Calculated properties

Crystal & Symmetry & System & Theory & Remark & Result \\
\hline
CoNi3Al2 & P4mm & Si substituting for Al (next to 4 Co and 4 Ni), 1 in 8 & PBEsol & doubtful & density of electronic states g(E) within roughly 0.4 eV on either side of the Fermi level 1.060 states/eV per atom; total magnetization of the cell 0.007 Bohr magnetons; highest spin moment of any atom 0.002 Bohr magnetons \\
Zr$_2$N$_2$Te & P6$_3$/mmc & Cl incorporated on the Te sublattice, 1 in every 6 substituted & HSE06 & - & density of electronic states g(E) within roughly 0.4 eV on either side of the Fermi level 0.083 states/eV per atom \\
CoNiCuAl2 & P3m1 & neutral Co interstitial, 30-atom cell & r2SCAN+rVV10 & - & density of electronic states g(E) within roughly 0.4 eV on either side of the Fermi level 0.582 states/eV per atom \\
La$_2$Te$_5$ & P2$_1$/m & - & MVS & - & density of electronic states g(E) within roughly 0.4 eV on either side of the Fermi level 0.201 states/eV per atom \\
NbTi$_2$Zr$_4$N$_7$ & R$\bar{3}$m & - & PBEsol & - & density of electronic states g(E) within roughly 0.4 eV on either side of the Fermi level 0.381 states/eV per atom; arithmetic mean of the Voigt and Reuss shear moduli 165.3 GPa; Hill-averaged Young's modulus 415.0 GPa; C11 484.3 GPa; C12 158.8 GPa; C13 199.6 GPa \\
Ag2Cu & P4/nmm & Pt substituting for Ag (13-fold site), 1 in 16 & r2SCAN+SOC & - & density of electronic states g(E) within roughly 0.4 eV on either side of the Fermi level 0.277 states/eV per atom \\
KOsOCl4 & - & Rb substituting for K in a sheet, 1 in 4 & PBEsol & - & density of electronic states g(E) within roughly 0.4 eV on either side of the Fermi level 0.603 states/eV per atom; electron spin polarization in an energy window around E$_F$ -19.62 %; highest spin moment of any atom 0.277 Bohr magnetons \\
FeMn$_4$Ge$_3$ & P$\bar{3}$1m & neutral Mn interstitial, 32 atoms per supercell & LDA & - & density of electronic states g(E) within roughly 0.4 eV on either side of the Fermi level 0.704 states/eV per atom; electron spin polarization in an energy window around E$_F$ -13.55 %; total magnetization of the cell 54.02 Bohr magnetons; highest spin moment of any atom 3.337 Bohr magnetons \\
SnIn$_2$Au$_2$Sb & P$\bar{4}$m2 & Ge incorporated on the Sb sublattice, 1 in every 4 substituted & r2SCAN & - & density of electronic states g(E) within roughly 0.4 eV on either side of the Fermi level 0.389 states/eV per atom \\
Cu$_4$Mn$_3$Ge$_2$ & P$\bar{6}$2m & As incorporated on the Ge sublattice, 1 in every 6 substituted & LDA & - & density of electronic states g(E) within roughly 0.4 eV on either side of the Fermi level 0.667 states/eV per atom; electron spin polarization in an energy window around E$_F$ -33.91 %; highest spin moment of any atom 2.942 Bohr magnetons \\
Sr2MgAu4Ge3 & C222 & Sn substituting for Ge (4-fold site), 1 in 9 & PBEsol & - & density of electronic states g(E) within roughly 0.4 eV on either side of the Fermi level 0.411 states/eV per atom \\
GaV$_2$C MAX phase & - & - & HISS & - & density of electronic states g(E) within roughly 0.4 eV on either side of the Fermi level 0.392 states/eV per atom \\
Au$_{11}$PtNi$_6$Sc$_{18}$ & P31m & - & r2SCAN & - & density of electronic states g(E) within roughly 0.4 eV on either side of the Fermi level 0.675 states/eV per atom \\
SnAg$_3$ & P6$_3$/mmc & - & r2SCAN-L & - & density of electronic states g(E) within roughly 0.4 eV on either side of the Fermi level 0.271 states/eV per atom \\
GaNiRuV & I$\bar{4}$m2 & Fe incorporated on the Ni sublattice, 1 in every 8 substituted & PBEsol & - & density of electronic states g(E) within roughly 0.4 eV on either side of the Fermi level 0.771 states/eV per atom; electron spin polarization in an energy window around E$_F$ 0.15 %; total magnetization of the cell 0.397 Bohr magnetons; highest spin moment of any atom 0.529 Bohr magnetons \\
Pd$_2$Ge & I4/mmm & Bi incorporated on the Ge sublattice, 1 in every 8 substituted & vdW-DF2 & - & density of electronic states g(E) within roughly 0.4 eV on either side of the Fermi level 0.398 states/eV per atom \\
RhIrGe$_4$ & I4$_1$/amd & - & LDA & - & density of electronic states g(E) within roughly 0.4 eV on either side of the Fermi level 0.424 states/eV per atom \\
Sn$_2$Ag$_5$Au$_5$ & C2/m & Cd incorporated on the Au sublattice (next to 7 Ag, 3 Au and 2 Sn), 1 in every 15 substituted & r2SCAN & - & density of electronic states g(E) within roughly 0.4 eV on either side of the Fermi level 0.265 states/eV per atom \\
Nb$_5$Si$_2$P & Fmmm & neutral Nb-site vacancy (4-fold site), 32 atoms per supercell & HSE06 & - & density of electronic states g(E) within roughly 0.4 eV on either side of the Fermi level 0.353 states/eV per atom \\
Zn$_3$Pd$_2$Sc & P6/mmm & Pt incorporated on the Pd sublattice, with 8.33% platinum & PBEsol & - & density of electronic states g(E) within roughly 0.4 eV on either side of the Fermi level 0.537 states/eV per atom \\
MoB & C2/c & Au substituting for Mo, 1 in 14 & HSE06 & - & density of electronic states g(E) within roughly 0.4 eV on either side of the Fermi level 0.325 states/eV per atom \\
Bi$_2$YLa$_3$Sb$_2$ & Cmmm & - & BLYP & - & density of electronic states g(E) within roughly 0.4 eV on either side of the Fermi level 0.169 states/eV per atom \\
Pd8BiP3 & Cm & - & HSE06 & - & density of electronic states g(E) within roughly 0.4 eV on either side of the Fermi level 0.254 states/eV per atom \\
AlFeCrW & F$\bar{4}$3m & - & PBEsol & - & density of electronic states g(E) within roughly 0.4 eV on either side of the Fermi level 0.958 states/eV per atom; electron spin polarization in an energy window around E$_F$ -42.08 %; highest spin moment of any atom 0.639 Bohr magnetons \\
TaW3S2Se6 & Pm & As substituting for Se (site 5 of 6), 1 in 12 & r2SCAN+D3(BJ) & - & density of electronic states g(E) within roughly 0.4 eV on either side of the Fermi level 0.380 states/eV per atom \\
CuPt$_7$Ca$_2$P$_3$ & I$\bar{4}$m2 & - & r2SCAN+SOC & - & density of electronic states g(E) within roughly 0.4 eV on either side of the Fermi level 0.421 states/eV per atom \\
Zn$_2$Ag$_{10}$Ba & P$\bar{1}$ & neutral Zn-site vacancy, 26 atoms per supercell & rev-vdW-DF2 & - & density of electronic states g(E) within roughly 0.4 eV on either side of the Fermi level 0.330 states/eV per atom \\
Ni$_2$Fe$_2$Zr$_7$HfAs$_4$ & Cm & - & BEEF-vdW & - & density of electronic states g(E) within roughly 0.4 eV on either side of the Fermi level 0.805 states/eV per atom \\
full-Heusler Pd$_2$MgSb & - & - & r2SCAN & - & density of electronic states g(E) within roughly 0.4 eV on either side of the Fermi level 0.303 states/eV per atom \\
lautite (CuAsS) & Pnma & - & r2SCAN+rVV10 & - & density of electronic states g(E) within roughly 0.4 eV on either side of the Fermi level 0.075 states/eV per atom \\
In$_2$Y$_6$NO & Fm$\bar{3}$m & neutral O-site vacancy, 40 atoms per supercell & PBEsol & - & density of electronic states g(E) within roughly 0.4 eV on either side of the Fermi level 0.525 states/eV per atom \\
La6RhSb2 & P31m & - & PBEsol & - & density of electronic states g(E) within roughly 0.4 eV on either side of the Fermi level 1.171 states/eV per atom \\